With DFT-r2SCAN, we obtain for ordered Sc0.25Al0.75N (space group Cm) (at T = 300 K) a median free path (heat carriers) of 130 nm, a median speed (heat carriers) of 5.0 km/s and a median lifetime (heat carriers) of 24 ps. Calculations on AgCdAlTe3 (space group Cm) (at 300 K) with r2SCAN+rVV10 yield a median free path (heat carriers) of 55 nm, a median speed (heat carriers) of 1.6 km/s and a median lifetime (heat carriers) of 32 ps. With DFT-r2SCAN, we obtain for Ba3HfZr2O9 (space group P-3m1) (at T = 300 K) a median free path (heat carriers) of 4.7 nm, a median speed (heat carriers) of 3.1 km/s and a median lifetime (heat carriers) of 2.2 ps. Calculations on SrMnSbO6 (space group P312) (at T = 600 K) with r2SCAN+U yield a median free path (heat carriers) of 6.6 nm, a median speed (heat carriers) of 2.5 km/s and a median lifetime (heat carriers) of 2.5 ps. Calculations on Ce3Cu3Sb4 (space group I-43d) (at T = 600 K) with DFT-r2SCAN yield a median free path (heat carriers) of 15 nm, a median speed (heat carriers) of 2.3 km/s and a median lifetime (heat carriers) of 5.2 ps. With DFT-r2SCAN, we obtain for SrTb2S4 (space group Pnma) (at T = 600 K) a median free path (heat carriers) of 14 nm, a median speed (heat carriers) of 2.2 km/s and a median lifetime (heat carriers) of 5.1 ps. With DFT-r2SCAN, we obtain for Ca2ZnAsP (space group Cmc2_1) (at T = 300 K) a median free path (heat carriers) of 23 nm, a median speed (heat carriers) of 2.7 km/s and a median lifetime (heat carriers) of 7.7 ps. With DFT-r2SCAN, we obtain for BaBi2Al4O12 (space group I4/m) (at T = 300 K) a median free path (heat carriers) of 63 nm, a median speed (heat carriers) of 2.9 km/s and a median lifetime (heat carriers) of 22 ps. Calculations on Ca2TeF2 (space group I4/mmm) (at 300 K) with DFT-r2SCAN yield a median free path (heat carriers) of 8.0 nm, a median speed (heat carriers) of 2.6 km/s and a median lifetime (heat carriers) of 3.5 ps. Calculations on Ga2VO4 (space group Imma) (at T = 600 K) with r2SCAN+U yield a median free path (heat carriers) of 46 nm, a median speed (heat carriers) of 3.7 km/s and a median lifetime (heat carriers) of 11 ps. Calculations on Na2PdP2O7 (space group C2/c) (at T = 300 K) with DFT-r2SCAN yield a median free path (heat carriers) of 18 nm, a median speed (heat carriers) of 2.3 km/s and a median lifetime (heat carriers) of 7.1 ps. Calculations on CdBeTe2 (space group I-42d) (at 600 K) with r2SCAN+rVV10 yield a median free path (heat carriers) of 67 nm, a median speed (heat carriers) of 1.9 km/s and a median lifetime (heat carriers) of 35 ps. Calculations on CaIn2Te4 (space group I422) (at T = 300 K) with r2SCAN+rVV10 yield a median free path (heat carriers) of 5.1 nm, a median speed (heat carriers) of 1.5 km/s and a median lifetime (heat carriers) of 3.5 ps. Calculations on Mg2TeO5 (space group C2/c) (at 600 K) with DFT-r2SCAN yield a median free path (heat carriers) of 19 nm, a median speed (heat carriers) of 3.6 km/s and a median lifetime (heat carriers) of 3.8 ps. With r2SCAN+rVV10, we obtain for In5As3Se3 (space group Pmm2) (at T = 300 K) a median free path (heat carriers) of 28 nm, a median speed (heat carriers) of 1.5 km/s and a median lifetime (heat carriers) of 23 ps. With DFT-r2SCAN, we obtain for LuGaO3 (space group P6_3cm) (at T = 600 K) a median free path (heat carriers) of 56 nm, a median speed (heat carriers) of 3.0 km/s and a median lifetime (heat carriers) of 16 ps. With DFT-r2SCAN, we obtain for NbRh3 (space group Pm-3m) (at 300 K) a median free path (heat carriers) of 39 nm, a median speed (heat carriers) of 2.1 km/s and a median lifetime (heat carriers) of 20 ps. Calculations on MgGeSb2 (space group I-42d) (at 600 K) with r2SCAN+rVV10 yield a median free path (heat carriers) of 73 nm, a median speed (heat carriers) of 1.9 km/s and a median lifetime (heat carriers) of 36 ps. With DFT-r2SCAN, we obtain for Ca3AlP3 (space group Pnma) (at 600 K) a median free path (heat carriers) of 7.3 nm, a median speed (heat carriers) of 2.9 km/s and a median lifetime (heat carriers) of 2.5 ps. Calculations on Ni3O4 (space group Cmmm) (at 600 K) with r2SCAN+U yield a median free path (heat carriers) of 21 nm, a median speed (heat carriers) of 3.8 km/s and a median lifetime (heat carriers) of 5.2 ps. With r2SCAN+rVV10, we obtain for Rb2S3 (space group Cmc2_1) (at T = 300 K) a median free path (heat carriers) of 14 nm, a median speed (heat carriers) of 1.7 km/s and a median lifetime (heat carriers) of 7.1 ps. Calculations on FePt2O6 (space group P-31m) (at T = 600 K) with DFT-r2SCAN yield a median free path (heat carriers) of 11 nm, a median speed (heat carriers) of 2.4 km/s and a median lifetime (heat carriers) of 4.3 ps. Calculations on CeCuS2 (space group P21/c) (at 300 K) with DFT-r2SCAN yield a median free path (heat carriers) of 24 nm, a median speed (heat carriers) of 2.4 km/s and a median lifetime (heat carriers) of 7.1 ps. Calculations on ordered BaSe0.75S0.25 (space group R-3m) (at T = 600 K) with r2SCAN+rVV10 yield a median free path (heat carriers) of 14 nm, a median speed (heat carriers) of 1.8 km/s and a median lifetime (heat carriers) of 8.4 ps.